formula, space group, case, theory, remark, result
zabuyelite (Li2CO3), C2/c, -, DFT (r2SCAN), -, electronic contribution to the dielectric constant from r2SCAN 2.35
Rb2Cr2O7, C2/c, -, hybrid DFT (HSE06), -, computed electronic band gap 4.3 eV
Ca3O4Pd, "C2/m, #12", temperature: 300, r²SCAN+rVV10, -, LTC in the direction of easiest heat flow at 300 K from the phonon Boltzmann equation at the r2SCAN level 23.18 W m⁻¹ K⁻¹; lowest directional κL at 300 K (r2SCAN+vdW) 6.50 W m⁻¹ K⁻¹; lattice thermal conductivity anisotropy κ_max/κ_min at 300 K (dispersion-corrected r2SCAN) 3.6; direction-averaged phonon thermal conductivity of the isotopically pure crystal at 300 K from the Boltzmann transport equation with r2SCAN 13.35 W m⁻¹ K⁻¹; mode-averaged phonon linewidth normalized by frequency at 300 K in r2SCAN with van der Waals corrections 1.3 %; ratio of coherence conductivity κc to total lattice thermal conductivity κL at 300 K (BTE with the r2SCAN functional) 2 %
Hg(CNO)2, R-3m, -, r²SCAN+rVV10, -, wavenumber of the softest optical phonon 42 cm-1; highest zone-centre vibrational frequency including the LO shift 2334 cm-1; total bandwidth of hyperbolic dispersion 161 cm-1; wavenumber of the lowest infrared-active vibration 42 cm-1
Sr2Pd2Al, Fdd2, -, DFT (r2SCAN), -, energy width of the hyperbolic regime 0.00 eV; chroma in the L*a*b* color space 14; L* 81; a* -1; CIE b* 14; lowest principal plasma energy 1.95 eV
YMgPb, P63/mmc, -, DFT (r2SCAN), -, formation energy per atom -0.5 eV atom⁻¹
MgSiSr, "P4/nmm, #129", -, rev-vdW-DF2, -, crystal density 3.04 g/cm^3; formation energy ΔEcp relative to the most competing phases -58 meV/atom; DOS at EF 0.07 per eV per atom
CsH4In, "I-42m, #121", -, r²SCAN+rVV10, -, net magnetization 0.0 μB/atom
Bi4O13Re2, "P21, #4", -, DFT (r2SCAN), -, average volume per atom 17 A^3/atom
dolomite-type C2CdMgO6, -, -, DFT (r2SCAN), -, crystal density 4.14 g/cm^3; formation energy ΔEcp relative to the most competing phases -6 meV/atom; cohesive energy 5.37 eV atom⁻¹
AsCuPSc, "P4/nmm, #129", -, r²SCAN+rVV10, -, integrated solar absorptance A_sol of an optically flat surface 42 %; plasmonic FOM (−Re ε/Im ε) at 1550 nm 0.76; R(1550 nm) 70 %; difference in %R between polarizations (λ = 1550 nm) 38 points
CaSnZn, "P63mc, #186", -, DFT (r2SCAN), -, net magnetization 0.0 μB/atom
IrLu2Rh, "P4/mmm, #123", -, DFT (r2SCAN), -, crystal density 14.45 g/cm^3; cohesive energy 6.33 eV atom⁻¹; DOS at EF 0.372 per eV per atom
ZnGaSnP3, C2221, -, hybrid DFT (HSE06), -, net magnetization 0.0 μB/atom
Ni3Al4, P4/mmm, -, DFT (PBEsol), -, phonon-limited electrical resistivity at 300 K in the lowest-resistivity direction 6.84 μΩ cm; ratio of the largest to the smallest principal resistivity 1.17; phonon-limited electrical resistivity at 77 K from the Ziman formula 0.92 μΩ cm; phonon-limited (1/ρ)(dρ/dT) at T = 300 K 0.38 % per K; Drude relaxation time at 300 K 15.0 fs; PBEsol plasma energy 6.74 eV
N3Nd3OSr, "P4/mmm, #123", -, DFT (r2SCAN), 4f moments left out, net magnetization 0.0 μB/atom